Computed values

a-Ga-Zn-O (cation ratio Ga:Zn = 1:5), Zn atom (bonded to 4 O; 3.86 Å from the defect) at an O vacancy holding one H (charge +1; as H on metal; the missing O was bonded to 1 Ga and 2 Zn; nearest metals Zn at 1.7 Å, Zn at 1.9 Å, Ga at 2.4 Å, Zn at 2.8 Å and Zn at 2.8 Å) / r2SCAN (remark: such values missed their lab check; a learned potential made the glass) / ⁶⁷Zn quadrupole coupling C_Q (eQV_zz/h): 13.4 MHz / quadrupole asymmetry parameter η: 0.46
hydroxylated α-quartz SiO₂(0001) (9.7 geminal silanols/nm²), etch step (*O)Si(OH)3 + H2O(g) + H2O(g) → *OH + H2O(g) + Si(OH)4(g) (H2O breaking the last Si-O back bond, with a second H2O as the proton's relay; once the site has reacted with 1 H2O), 1.44 nm² cell / transition-state theory on RPBE//r2SCAN+rVV10 (remark: r2SCAN+rVV10 missed its lab check on barriers; a higher saddle may lie on the way) / common logarithm of the rate coefficient in s⁻¹ for crossing the barrier from the adsorbed state at 25 °C: -36.9 / common logarithm of the rate coefficient in s⁻¹ for crossing the barrier from the adsorbed state at 250 °C: -16.3 / common logarithm of the rate coefficient in s⁻¹ for crossing the barrier from the adsorbed state at 600 °C: -5.4
alpha-Al₂O₃ (space group R-3c), interstitial Ta atom (Taᵢ), charge -1, spin 1, about C1 symmetry, nucleus: Ta with 5 O at 2.14 to 2.23 Å and 2 Al at 2.34 Å, part of the defect and with the most spin / DD-PBE0 on HSE06 geometries (remark: transition-metal guests' couplings missed their lab check; this charge is never the stable one; the ground state is unsure; the orbital term is left out, and may be large; the isotropic part lacks core polarization) / axial component b of the ¹⁸¹Ta hyperfine tensor (A∥ = A_iso + 2b): -8.21 MHz
hydroxylated monoclinic ZrO₂ (-111) facet with 4.5 μ-OH groups per nm², surface O atom (bonded to H and Zr, and to Ta of the adsorbate; donating an H bond to O; 0.9 Å above the adsorbate-free surface's top heavy atom) beside reacted Ta(NMe2)5 (turned into C10H31N5Ta (with H from the slab, on O)), coverage 0.75 per nm² / r2SCAN ΔSCF on r2SCAN+rVV10 geometries (remark: its lab check passed, but had no case like this; other products may be lower) / E_B(O 1s) (adsorbate-free surface E_vac = 0, calibrated to one experimental line): 535.74 eV / O 1s binding energy shift relative to the substrate peak: 1.08 eV / initial-state O 1s chemical shift referenced to the substrate signal: 0.28 eV / final-state (screening) contribution to the O 1s binding energy shift from the substrate line: 0.80 eV
the reaction Ru(hfac)2(CO)2* → Ru(CF3C(O)CC(CF3)O)(hfac)(CO)2* + H* on Ru(0001) precovered with 15.7 Zn per nm², 1.59 nm² cell, hfac: hexafluoroacetylacetonate / r2SCAN+rVV10//rev-vdW-DF2 (remark: the same calculation in rev-vdW-DF2 missed its lab check on clean surfaces' barriers; the barrier may be too high, as the path starts above the reactants' lowest state) / energy barrier for the surface reaction from the adsorbed initial state: 2.24 eV / saddle-point energy with respect to the gaseous reactant: 1.60 eV
cubic Rh (space group Fm-3m), substitutional-interstitial Cu-O pair (Cu on the Rh site), 108-site supercell, 1.84 Å apart, sharing no host neighbours, O beside 3 Rh / PBEsol on rescaled r2SCAN geometries (remark: not checked against measurements) / E_bind (> 0 attractive, < 0 repulsive): 0.374 eV
a single Re adatom on Al(111) / PBEsol (remark: the same calculation in r2SCAN+rVV10 missed its lab check on metal adatoms; the adatom is metastable, as it's lower once it enters or rearranges the surface; functionals disagree on its spin) / adatom adsorption energy E_ads (gas-phase atom as zero, negative if bound): -5.088 eV
Y on B's site in free-standing monolayer h-BN / r2SCAN+rVV10 with spin–orbit coupling (remark: the electrons may not be bound; such values missed their lab check) / E(0/1-) - E_VBM: 4.20 eV / Fermi-level position of the 0/-1 charge-state transition, with the vacuum level as zero: -1.84 eV